We ran LAK on r²SCAN geometries on a hydroxyl's H at interstitial H (charge +1) in amorphous In-Ga-Zn oxide (In:Ga:Zn = 2:1:1) (remark: such values missed their lab check, which had only other elements; a learned potential made the glass; some sites aren't minima in HSE06; some sites include a lasting rearrangement of the glass) and found that its absolute ²H quadrupole coupling constant C_Q, averaged over the 3 sites where the attached O is coordinated by 1 In and 2 Zn is 0.216 MHz.